Simulation summary

- Ca-doped hcp-Co at 450 K: r2SCAN free energy of segregation to grain boundaries -1.506 eV, segregation energy at the deepest site -1.400 eV, volume added per dissolved atom 13.019 Å³
- Pt in Pd at 500 K: r2SCAN free energy of segregation to grain boundaries -0.078 eV, segregation energy at the deepest site -0.102 eV, volume added per dissolved atom 0.218 Å³
- H dissolved in Au at 500 K: r2SCAN free energy of segregation to grain boundaries -0.125 eV, segregation energy at the deepest site -0.239 eV, volume added per dissolved atom 5.167 Å³
- H dissolved in Ti at 750 K: r2SCAN free energy of segregation to grain boundaries -0.044 eV, segregation energy at the deepest site -0.182 eV, volume added per dissolved atom 1.585 Å³